ωB97X-D3(BJ) run on homogeneous gas-phase protolytic reaction between BBr3 and (CH3)2NNH2 producing BBr2NHN(CH3)2 and HBr finished: B-N distance (new bond in the first product) = 1.39 Å, B-N Mayer bond order (new bond in the first product) = 1.52, Hirshfeld charge on the B in the first product = 0.12 e, H-Br distance (new bond in the second product) = 1.42 Å, H-Br Mayer bond order (new bond in the second product) = 0.99
ωB97X-D3(BJ) run on homogeneous gas-phase protolytic reaction between BCl2NH2 and NH3 producing BCl(NH2)2 and HCl finished: B-N distance (new bond in the first product) = 1.41 Å, B-N Mayer bond order (new bond in the first product) = 1.45, Hirshfeld charge on the B in the first product = 0.19 e, H-Cl distance (new bond in the second product) = 1.28 Å, H-Cl Mayer bond order (new bond in the second product) = 0.99